Computed values

scalar-relativistic r2SCAN gives a system of two uncharged Os atoms in free space (lowest-lying state found, central collision (b = 0), energy in the centre-of-mass frame) (remark: not checked against measurements; lacks spin-orbit coupling, which matters here) a distance of closest approach (at 1 eV) of 1.721 Å, a distance of closest approach (at 3 eV) of 1.676 Å, a distance of closest approach (at 10 eV) of 1.572 Å, a distance of closest approach (at 30 eV) of 1.420 Å and a distance of closest approach (at 100 eV) of 1.207 Å.
HSE06 on r2SCAN geometries gives an O atom (bonded to 4 In; 3.93 Å from the defect) at interstitial H (charge +1; as a hydroxyl; nearest metals In at 2.5 Å, In at 2.6 Å, In at 2.8 Å, In at 2.9 Å and In at 2.9 Å) in In-Ga-O in the amorphous phase (In:Ga at. ratio 3:1) (remark: such values missed their lab check; a learned potential made the glass) a quadrupole coupling C_Q of ¹⁷O of 4.46 MHz.
RPBE//rev-vdW-DF2 predicts that the elementary step SiCl3N(CH3)2* → SiCl2N(CH3)2* + Cl* on the Ru/Si-terminated (110) surface of RuSi in the CsCl structure type (remark: the reactant is unbound in this method, so this means little) has an activation barrier from the adsorbed reactant of 1.08 eV.
rev-vdW-DF2 predicts that atomic H adsorbed on Rh(111) precovered with 7.9 CH3 per nm² (1.01 nm² cell) (remark: this method missed its lab check on clean surfaces; the search may have missed a lower arrangement of the layer) has a formation energy (against H2(g)) of -0.17 eV and a change in adsorption energy from the clean surface (positive if weaker) of 0.35 eV.